Simulation summary

Task: estimate the r²SCAN result for one impact of a neutral 50 eV Kr atom on bare Si(100)-p(2×2) surface with asymmetric dimers (incident along the normal, aimed at a point 0.1 Å from the highest Si atom, on a line that passes 0.10 Å from Si at the top and 1.82 Å from Si 1.4 Å below the top, slab at 0 K, at the moment of the greatest force on the projectile) (remark: not checked against measurements; one trajectory, not a mean).
Answer: P.E. w.r.t. the resting slab and a non-interacting projectile 11.97 eV

Q: What does PBEsol on r²SCAN geometries give for one impact of a neutral 5 eV F atom on bare Cu(111) (incident along the normal, on a line that passes 0.71 Å from Cu at the top and 1.90 Å from Cu at the top, slab at 0 K, at the moment of the greatest force on the projectile) (remark: not checked against measurements; one trajectory, not a mean)?
A: The P.E. w.r.t. the resting slab and a non-interacting projectile is 1.17 eV.

Task: estimate the r²SCAN result for one impact of a neutral 25 eV Ar atom on bare MgO(100) surface (incident along the normal, on a line that passes 0.62 Å from O at the top and 1.48 Å from Mg at the top, slab at 0 K, at the moment of the greatest force on the projectile) (remark: not checked against measurements; one trajectory, not a mean).
Answer: P.E. w.r.t. the resting slab and a non-interacting projectile 9.47 eV

Q: What does r²SCAN+rVV10 on r²SCAN geometries give for one impact of a neutral 50 eV Ar atom on bare (100) face of Si0.5Ge0.5 reconstructed into a p(2×2) pattern of tilted dimers (incident along the normal, on a line that passes 0.80 Å from Ge at the top and 1.81 Å from Ge 1.5 Å below the top, slab at 0 K, at the moment of the greatest force on the projectile) (remark: not checked against measurements; one trajectory, not a mean)?
A: The P.E. w.r.t. the resting slab and a non-interacting projectile is 21.55 eV.